We ran r²SCAN on an O atom (neighbours In at 2.09 Å (which has 5 O), In at 2.12 Å (5 O), Ga at 2.16 Å (5 O), In at 2.21 Å (5 O); 2.86 Å from the defect) at interstitial H (charge -1; as H on metal; nearest metals In at 2.0 Å, In at 2.0 Å, Ga at 3.0 Å, Ga at 3.2 Å and In at 3.5 Å) in amorphous InGaO_x (In/Ga = 2/1) (remark: such values missed their lab check; a learned potential made the glass; usually not the lowest form at this charge; includes a lasting rearrangement of the glass) and found that its ¹⁷O quadrupolar coupling constant C_Q is 1.99 MHz and its ηQ is 0.20.
When an O atom (bonded to 3 Ga at 1.84 to 2.10 Å) in amorphous Ga-Zn oxide (Ga:Zn = 5:1) (defect-free, quenched sample 7) is calculated with HSE06 on r²SCAN geometries (remark: such values missed their lab check; a learned potential made the glass), the ¹⁷O quadrupolar coupling constant C_Q is 6.76 MHz.
When an O atom (bonded to 1 In and 2 Ga at 1.83 to 2.07 Å) in amorphous 1:4:1 indium-gallium-zinc oxide (quenched structure 8, no defects) is calculated with r²SCAN (remark: such values missed their lab check; a learned potential made the glass), the ¹⁷O quadrupolar coupling constant C_Q is 5.86 MHz and the ηQ is 0.20.
When an O atom (bonded to 1 In and 3 Zn; 3.27 Å from the defect) at interstitial H (charge +1; as a hydroxyl; nearest metals Zn at 2.4 Å, Zn at 2.6 Å, Zn at 2.8 Å, Ga at 2.9 Å and In at 3.0 Å) in amorphous 1:1:2 indium-gallium-zinc oxide is calculated with HSE06 on r²SCAN geometries (remark: such values missed their lab check; a learned potential made the glass; includes a lasting rearrangement of the glass), the ¹⁷O quadrupolar coupling constant C_Q is -1.14 MHz.